Compound & Space group & System & Functional & Angle at the nitrogen atom between its bonds to Si and Sn [°] \\
\hline
alpha-quartz SiO2 & P3221 & N on O's site next to Sn on Si's site, charge 0, C1 symmetry, atom: the defect's N, with 1 Si and 1 Sn as neighbours & DFT-r2SCAN & 123 \\